formula; symmetry; case; method; computed bandgap [eV]
CdZn2HgSeTe3; Cm; -; sX-LDA; 0.92
AgYSe2; C2/m, monoclinic; (010) in-plane biaxial strain of +1%, no out-of-plane cell relaxation; HSE06; 2.66